InGaZnO₄ in a low-density amorphous state at 5.24 g/cm³, O atom (bonded to 2 In and 2 Zn; 3.02 Å from the defect) at an O vacancy holding one H (charge +1; as H on metal; the missing O was bonded to 2 In and 1 Zn; nearest metals In at 2.0 Å, In at 2.1 Å, Zn at 2.2 Å, Zn at 3.1 Å and Ga at 3.2 Å) / HSE06 on r²SCAN geometries (remark: such values missed their lab check; a learned potential made the glass; the sign means little, as η is near 1) / ¹⁷O QCC (C_Q) -4.28 MHz